Simulation summary

trigonal BaCa₂ZnSnSiO₈ (space group P3) | MACE-MPA-0 (machine-learned potential) (remark: without LO-TO splitting) | highest Γ-point phonon frequency 867 cm^-1
GdSc2ZnN (space group P4/mmm) | DFT-HSE06 | bulk modulus 98 GPa
monoclinic C₃₁H₁₉N₃ (space group Cc), at 4.5 GPa | DFT (LDA) | CBM effective mass 3.63 mₑ
triclinic C₁₆H₄Cl₄Bi₄ (space group P1̄) | r2SCAN+D3(BJ) | ρ_calc 4.091 g cm⁻³ | average nearest-neighbour interatomic distance 1.467 Å | a-axis length 5.770 Å | cell parameter along the b axis 7.802 Å | lattice parameter c 11.38 Å | mean bond length between the Bi site and its 2 nearest neighbours 2.214 Å